formula, case, functional, remark, result
clean Ru(0001) surface, "reaction RuO4 → RuO3* + O* at a full inhibitor layer of aniline (bound by aniline → C6H6N* + ½ H2; 1.9 per nm²), 1.57 nm² supercell, gas pressure 10 Pa", transition-state theory on rev-vdW-DF2//r2SCAN+rVV10, not checked against measurements; an upper limit; with estimated vibrations, log10 of the reaction probability per surface collision at 250 °C 0.0
gas-phase silyl group transfer between SiH2Cl2 and Si2H6 producing SiH3SiH2Cl and SiH3Cl, -, transition-state theory with Eckart tunneling on ωB97M-V//ωB97X-D3(BJ), not checked against measurements, base-10 logarithm of the high-pressure-limit probability of reaction per collision at 100 °C -37.4; base-10 logarithm of the high-pressure-limit probability of reaction per collision at 200 °C -30.6; base-10 logarithm of the high-pressure-limit probability of reaction per collision at 300 °C -26.1; base-10 logarithm of the high-pressure-limit probability of reaction per collision at 400 °C -22.9
gas-phase reaction HfCpCl3 + cyclo[NHSiH2NHSiH2] → Hf(NHSiH2NHSiH2(cyclo[CHCHCHCHCH]))Cl3, second reactant: a molecular model of a silazane ring of two Si; surface modeled: silicon nitride, transition-state theory with Eckart tunneling on ωB97M-V//ωB97X-D3(BJ), "not checked against measurements; another of the model's groups binds in the highest saddle, which may lie too low; a structure keeps a stray imaginary mode", base-10 logarithm of the high-pressure-limit probability of reaction per collision at 100 °C -19.2; base-10 logarithm of the high-pressure-limit probability of reaction per collision at 200 °C -16.6; base-10 logarithm of the high-pressure-limit probability of reaction per collision at 300 °C -15.0; base-10 logarithm of the high-pressure-limit probability of reaction per collision at 400 °C -13.8
gas-phase reaction RuCp2 + Si(OH)(NH2)3 → Ru(OSi(NH2)3)Cp + CpH, second reactant: a molecular model of a silanol on nitride; surface modeled: silicon nitride, transition-state theory with Eckart tunneling on ωB97M-V//ωB97X-D3(BJ), "not checked against measurements; another of the model's groups binds in the highest saddle, which may lie too low; part of the path wasn't followed, so the barrier may be higher", base-10 logarithm of the high-pressure-limit probability of reaction per collision at 100 °C -30.1; base-10 logarithm of the high-pressure-limit probability of reaction per collision at 200 °C -25.0; base-10 logarithm of the high-pressure-limit probability of reaction per collision at 300 °C -21.7; base-10 logarithm of the high-pressure-limit probability of reaction per collision at 400 °C -19.3
clean W(110) surface, "reaction [C2H3O2]* + Mo(C6H6)2 → [C2H3O2]Mo(C6H6)* + C6H6 at a full inhibitor layer of acetic acid (bound by AcOH → C2H3O2* + ½ H2; 7.4 per nm²), 1.48 nm² supercell, gas pressure 10 Pa", transition-state theory on r2SCAN+rVV10, "not checked against measurements; a lower path may exist; a structure isn't fully relaxed; from a constrained structure, not a true saddle; with estimated vibrations", log10 of the reaction probability per surface collision at 250 °C -23.3
gas-phase proton-transfer reaction ScBr3 + HCOOH → Sc(HCOO)Br2 + HBr, -, transition-state theory with Eckart tunneling on ωB97M-V//ωB97X-D3(BJ), "this method missed its lab check on rates; in ωB97M-V at 300 °C it's limited by collisions, so only an upper bound; overstated, as the saddle lies below the reactants", base-10 logarithm of the high-pressure-limit probability of reaction per collision at 100 °C 0.0; base-10 logarithm of the high-pressure-limit probability of reaction per collision at 200 °C 0.0; base-10 logarithm of the high-pressure-limit probability of reaction per collision at 300 °C -0.1; base-10 logarithm of the high-pressure-limit probability of reaction per collision at 400 °C -0.4
a-WO3 with 4.1 OH/nm² (W native oxide model), "reaction O-H* + Si(nPr)(OMe)3 → O-Si(nPr)(OMe)2* + MeOH (Si(nPr)(OMe)3 = trimethoxy(propyl)silane), 1.46 nm² supercell, gas pressure 10 Pa", transition-state theory on r2SCAN+rVV10, this method missed its lab check on sticking probabilities; a higher saddle may lie on the way; an upper limit; no saddle was found; one patch of a glass that a learned potential made, log10 of the reaction probability per surface collision at 250 °C 0.0
oxygen atom transfer between MoO2I2 and CO to give MoOI2 and CO2 in the gas phase, -, transition-state theory with Eckart tunneling on ωB97M-V//ωB97X-D3(BJ), "this method missed its lab check on rates; needs a change of spin, so may be far slower", log10 of the per-collision reaction probability for the singlet pathway at 100 °C in the high-pressure limit -22.4; log10 of the per-collision reaction probability for the singlet pathway at 200 °C in the high-pressure limit -18.6; log10 of the per-collision reaction probability for the singlet pathway at 300 °C in the high-pressure limit -16.2; log10 of the per-collision reaction probability for the singlet pathway at 400 °C in the high-pressure limit -14.4
bare Mo(110), "reaction Mo(PhEt)2 → C16H19Mo* + H* (by C-H scission; Mo(PhEt)2 = bis(ethylbenzene)molybdenum) at a full inhibitor layer of aniline (bound by aniline → C6H6N* + ½ H2; 2.6 per nm²), 1.54 nm² cell, gas at 10 Pa", transition-state theory on optB88-vdW//r2SCAN+rVV10, "not checked against measurements; a spectator ligand has slipped on or left its metal; a structure isn't fully relaxed; an unconfirmed saddle; the inhibitors move aside, over an unknown barrier; with estimated vibrations", log10 of the reaction probability per surface collision at 250 °C -17.4
vapor-phase conversion of SiCl4 and Al(CH3)3 into SiCl3CH3 and Al(CH3)2Cl by exchange of ligands, -, transition-state theory with Eckart tunneling on ωB97M-V//ωB97X-D3(BJ), not checked against measurements, base-10 logarithm of the high-pressure-limit probability of reaction per collision at 100 °C -16.3; base-10 logarithm of the high-pressure-limit probability of reaction per collision at 200 °C -14.0; base-10 logarithm of the high-pressure-limit probability of reaction per collision at 300 °C -12.5; base-10 logarithm of the high-pressure-limit probability of reaction per collision at 400 °C -11.5
amorphous Al2O3 with 7.2 OH per 100 Å² of surface, "reaction O-H* + Hf(NMe2)4 → O-Hf(NMe2)3* + HNMe2 (Hf(NMe2)4 = tetrakis(dimethylamido)hafnium) at a full inhibitor layer of bis(dimethylamino)dimethylsilane (bound by SiMe2(NMe2)2 + H* → SiC4H12N* + C2H7N; 1.8 per nm²), less one molecule per cell,, 1.11 nm² supercell, gas pressure 10 Pa", transition-state theory on ωB97M-V//r2SCAN+rVV10, not checked against measurements; one patch of a glass that a learned potential made; the slab has a lower form; with estimated vibrations, log10 of the reaction probability per surface collision at 250 °C 0.0
vapor-phase conversion of Ir(CH2CHCH2)(CO)3 and SiH2Cl2 into IrCl(CO)3 and SiH2ClCH2CHCH2 by exchange of ligands, -, transition-state theory with Eckart tunneling on ωB97M-V//ωB97X-D3(BJ), "not checked against measurements; part of the path wasn't followed, so the barrier may be higher", base-10 logarithm of the high-pressure-limit probability of reaction per collision at 100 °C -20.9; base-10 logarithm of the high-pressure-limit probability of reaction per collision at 200 °C -17.7; base-10 logarithm of the high-pressure-limit probability of reaction per collision at 300 °C -15.7; base-10 logarithm of the high-pressure-limit probability of reaction per collision at 400 °C -14.2
clean Cu(111) surface, "reaction AlH3(NMe3) → AlH2(NMe3)* + H* (AlH3(NMe3) = trihydrido(trimethylamine)aluminium), 0.88 nm² supercell, gas pressure 10 Pa", transition-state theory on r2SCAN+rVV10, this method missed its lab check on sticking probabilities; no saddle was found, log10 of the reaction probability per surface collision at 250 °C 0.0
gas-phase oxidative addition of H2O to Ru(CO)3 to form RuH(OH)(CO)3, -, transition-state theory with Eckart tunneling on ωB97M-V//ωB97X-D3(BJ), "this method missed its lab check on rates; overstated, as the saddle lies below the reactants; may be far slower at low pressure", base-10 logarithm of the high-pressure-limit probability of reaction per collision at 100 °C -3.9; base-10 logarithm of the high-pressure-limit probability of reaction per collision at 200 °C -4.0; base-10 logarithm of the high-pressure-limit probability of reaction per collision at 300 °C -4.1; base-10 logarithm of the high-pressure-limit probability of reaction per collision at 400 °C -4.1
amorphous Ta2O5 with 4.7 OH per nm², "reaction O-H* + Hf(NMe2)4 → O-Hf(NMe2)3* + HNMe2 (Hf(NMe2)4 = tetrakis(dimethylamido)hafnium) at a full inhibitor layer of butanethiol (bound by BuSH + OH* → C4H9S* + H2O; 3.1 per nm²), less one molecule per cell,, 1.27 nm² cell, gas at 10 Pa", transition-state theory on HSE06-D3(BJ)//r2SCAN+rVV10, not checked against measurements; an upper limit; one patch of a glass that a learned potential made; the slab has a lower form; with estimated vibrations, log10 of the reaction probability per surface collision at 250 °C 0.0
the gas-phase ligand exchange Al(CH3CH(CH3)O)(CH3)2 + Si2H6 → AlH(CH3)2 + CH3CH(CH3)OSiH2SiH3, -, transition-state theory with Eckart tunneling on ωB97M-V//ωB97X-D3(BJ), "not checked against measurements; overstated, as the saddle lies below the reactants", base-10 logarithm of the high-pressure-limit probability of reaction per collision at 100 °C -8.5; base-10 logarithm of the high-pressure-limit probability of reaction per collision at 200 °C -7.3; base-10 logarithm of the high-pressure-limit probability of reaction per collision at 300 °C -7.0; base-10 logarithm of the high-pressure-limit probability of reaction per collision at 400 °C -6.9
gas-phase ligand exchange Ru(C2H5)Cp(CO)2 + Al(CH3)3 → Ru(CH3)Cp(CO)2 + Al(C2H5)(CH3)2, -, transition-state theory with Eckart tunneling on ωB97M-V//ωB97X-D3(BJ), not checked against measurements; a lower saddle may exist, base-10 logarithm of the high-pressure-limit probability of reaction per collision at 100 °C -26.1; base-10 logarithm of the high-pressure-limit probability of reaction per collision at 200 °C -22.0; base-10 logarithm of the high-pressure-limit probability of reaction per collision at 300 °C -19.3; base-10 logarithm of the high-pressure-limit probability of reaction per collision at 400 °C -17.4
gas-phase oxidative addition of H2 to RhCl(CO)2 to form RhH2Cl(CO)2, -, transition-state theory with Eckart tunneling on ωB97M-V//ωB97X-D3(BJ), "this method missed its lab check on rates; overstated, as the saddle lies below the reactants; may be far slower at low pressure", base-10 logarithm of the high-pressure-limit probability of reaction per collision at 100 °C 0.0; base-10 logarithm of the high-pressure-limit probability of reaction per collision at 200 °C -0.2; base-10 logarithm of the high-pressure-limit probability of reaction per collision at 300 °C -0.6; base-10 logarithm of the high-pressure-limit probability of reaction per collision at 400 °C -1.0
gas-phase reaction HfI4 + Si(OH)3(Si(OH)3) → Hf(Si(OH)3)I3 + SiI(OH)3, "second reactant: a molecular model of an oxygen vacancy, which is an Si-Si bond; surface modeled: silica", transition-state theory with Eckart tunneling on ωB97M-V//ωB97X-D3(BJ), "not checked against measurements; the pair has a much lower bound form, so the molecule may stay on the site instead; another of the model's groups binds in the highest saddle, which may lie too low", base-10 logarithm of the high-pressure-limit probability of reaction per collision at 100 °C -13.5; base-10 logarithm of the high-pressure-limit probability of reaction per collision at 200 °C -12.1; base-10 logarithm of the high-pressure-limit probability of reaction per collision at 300 °C -11.2; base-10 logarithm of the high-pressure-limit probability of reaction per collision at 400 °C -10.5
amorphous SiO2 with 4.1 OH per 100 Å² of surface, "reaction [C4H9O3P]H* + Hf(NEtMe)4 → [C4H9O3P]Hf(NEtMe)3* + HNEtMe (Hf(NEtMe)4 = tetrakis(ethylmethylamido)hafnium) at a full inhibitor layer of butylphosphonic acid (bound by BuPO3H2 + OH* → PC4H10O3* + H2O; 3.4 per nm²), less one molecule per cell,, 1.45 nm² supercell, gas pressure 10 Pa", transition-state theory on optB88-vdW//r2SCAN+rVV10, not checked against measurements; an upper limit; one patch of a glass that a learned potential made; the slab has a lower form; with estimated vibrations, log10 of the reaction probability per surface collision at 250 °C 0.0
gas-phase abstraction Ti(N(CH3)2)4 + H → Ti(CH3NCH2)(N(CH3)2)3 + H2, -, transition-state theory with Eckart tunneling on ωB97M-V//ωB97X-D3(BJ), not checked against measurements, base-10 logarithm of the high-pressure-limit probability of reaction per collision at 100 °C -3.4; base-10 logarithm of the high-pressure-limit probability of reaction per collision at 200 °C -3.1; base-10 logarithm of the high-pressure-limit probability of reaction per collision at 300 °C -2.8; base-10 logarithm of the high-pressure-limit probability of reaction per collision at 400 °C -2.7
Cu2O(100) with 5.6 bridging OH per nm² (a model of copper's native oxide), "reaction Ru(PhEt)(Et-chd) → Ru(PhEt)* + Et-chd (Ru(PhEt)(Et-chd) = (1-ethyl-1,4-cyclohexadiene)(ethylbenzene)ruthenium), 1.43 nm² cell, gas at 10 Pa", transition-state theory on rev-vdW-DF2//r2SCAN+rVV10, this method missed its lab check on sticking probabilities; a higher saddle may lie on the way; a lower path may exist; with estimated vibrations, log10 of the reaction probability per surface collision at 250 °C -22.6
the gas-phase reaction SiCl3(CH2CH2CH3) + cyclo[NHSiH2NHSiH2] → SiCl2(CH2CH2CH3)(NHSiH2NHSiH2Cl), second reactant: a molecular model of a silazane ring of two Si; surface modeled: silicon nitride, transition-state theory with Eckart tunneling on ωB97M-V//ωB97X-D3(BJ), "not checked against measurements; a structure keeps a stray imaginary mode; part of the path wasn't followed, so the barrier may be higher", base-10 logarithm of the high-pressure-limit probability of reaction per collision at 100 °C -10.9; base-10 logarithm of the high-pressure-limit probability of reaction per collision at 200 °C -10.1; base-10 logarithm of the high-pressure-limit probability of reaction per collision at 300 °C -9.5; base-10 logarithm of the high-pressure-limit probability of reaction per collision at 400 °C -9.0
"amorphous MoO3 with an OH density of 4.1 nm⁻², as a model of native Mo oxide", "reaction [C4H9O3P]H* + HfCl4 → [C4H9O3P]HfCl3* + HCl at a full inhibitor layer of butylphosphonic acid (bound by BuPO3H2 + OH* → PC4H10O3* + H2O; 3.4 per nm²), 1.46 nm² supercell, gas pressure 10 Pa", transition-state theory on r2SCAN+rVV10, "not checked against measurements; from a constrained structure, not a true saddle; one patch of a glass that a learned potential made; with estimated vibrations", log10 of the reaction probability per surface collision at 250 °C 0.0
hydroxylated wz-ZnO(0001) slab with a bridging OH surface density of 5.6 nm⁻², "reaction Hf(NMe2)4 → Hf(NMe2)3* + NMe2* (with further changes of bonds; Hf(NMe2)4 = tetrakis(dimethylamido)hafnium), 1.08 nm² supercell, gas pressure 10 Pa", transition-state theory on rev-vdW-DF2//r2SCAN+rVV10, this method missed its lab check on sticking probabilities; crowded by its periodic images; the polar slab has an unscreened field; the saddle may be that of another motion; with estimated vibrations, log10 of the reaction probability per surface collision at 250 °C 0.0
pristine (100) surface of TiN, "reaction Ru(EtCp)(dmpd) → Ru(EtCp)* + dmpd* (Ru(EtCp)(dmpd) = (2,4-dimethylpentadienyl)(ethylcyclopentadienyl)ruthenium) at a full inhibitor layer of acetylacetone (enol) (bound by Hacac → C5H7O2* + ½ H2; 3.4 per nm²), less one molecule per cell,, 1.78 nm² supercell, gas pressure 10 Pa", transition-state theory on optB88-vdW//r2SCAN+rVV10, "not checked against measurements; from a constrained structure, not a true saddle; with estimated vibrations", log10 of the reaction probability per surface collision at 250 °C -47.2
the gas-phase silylation Al(CH3)2Cl + SiH2Cl2 → Al(SiHCl2)(CH3)2 + HCl, -, transition-state theory with Eckart tunneling on ωB97M-V//ωB97X-D3(BJ), not checked against measurements, base-10 logarithm of the high-pressure-limit probability of reaction per collision at 100 °C -29.0; base-10 logarithm of the high-pressure-limit probability of reaction per collision at 200 °C -24.0; base-10 logarithm of the high-pressure-limit probability of reaction per collision at 300 °C -20.7; base-10 logarithm of the high-pressure-limit probability of reaction per collision at 400 °C -18.3
the gas-phase ligand exchange RhCl(PF3)2 + Al(CH3)3 → Rh(CH3)(PF3)2 + Al(CH3)2Cl, -, transition-state theory with Eckart tunneling on ωB97M-V//ωB97X-D3(BJ), "not checked against measurements; in ωB97M-V at 300 °C it's limited by collisions, so only an upper bound; overstated, as the saddle lies below the reactants; the pair may be trapped as a complex", base-10 logarithm of the high-pressure-limit probability of reaction per collision at 100 °C 0.0; base-10 logarithm of the high-pressure-limit probability of reaction per collision at 200 °C 0.0; base-10 logarithm of the high-pressure-limit probability of reaction per collision at 300 °C 0.0; base-10 logarithm of the high-pressure-limit probability of reaction per collision at 400 °C 0.0
the gas-phase protolysis SiH3N(CH3)2 + N2H4 → SiH2(N(CH3)2)(NHNH2) + H2, -, transition-state theory with Eckart tunneling on ωB97M-V//ωB97X-D3(BJ), this method missed its lab check on rates, base-10 logarithm of the high-pressure-limit probability of reaction per collision at 100 °C -23.7; base-10 logarithm of the high-pressure-limit probability of reaction per collision at 200 °C -20.1; base-10 logarithm of the high-pressure-limit probability of reaction per collision at 300 °C -17.6; base-10 logarithm of the high-pressure-limit probability of reaction per collision at 400 °C -15.8
gas-phase silyl group transfer between Ga(CH3)3 and SiH2Cl2 producing Ga(SiHCl2)(CH3)2 and CH4, -, transition-state theory with Eckart tunneling on ωB97M-V//ωB97X-D3(BJ), not checked against measurements, base-10 logarithm of the high-pressure-limit probability of reaction per collision at 100 °C -24.6; base-10 logarithm of the high-pressure-limit probability of reaction per collision at 200 °C -20.6; base-10 logarithm of the high-pressure-limit probability of reaction per collision at 300 °C -17.9; base-10 logarithm of the high-pressure-limit probability of reaction per collision at 400 °C -16.0
vapor-phase conversion of ZrCl4 and SiH2Cl2 into ZrHCl3 and SiHCl3 by exchange of ligands, -, transition-state theory with Eckart tunneling on ωB97M-V//ωB97X-D3(BJ), not checked against measurements; a lower saddle may exist, base-10 logarithm of the high-pressure-limit probability of reaction per collision at 100 °C -19.3; base-10 logarithm of the high-pressure-limit probability of reaction per collision at 200 °C -16.3; base-10 logarithm of the high-pressure-limit probability of reaction per collision at 300 °C -14.4; base-10 logarithm of the high-pressure-limit probability of reaction per collision at 400 °C -13.0
gas-phase proton-transfer reaction AlCl3 + HCOOH → Al(HCOO)Cl2 + HCl, -, transition-state theory with Eckart tunneling on ωB97M-V//ωB97X-D3(BJ), "this method missed its lab check on rates; overstated, as the saddle lies below the reactants", base-10 logarithm of the high-pressure-limit probability of reaction per collision at 100 °C -0.7; base-10 logarithm of the high-pressure-limit probability of reaction per collision at 200 °C -1.5; base-10 logarithm of the high-pressure-limit probability of reaction per collision at 300 °C -2.0; base-10 logarithm of the high-pressure-limit probability of reaction per collision at 400 °C -2.3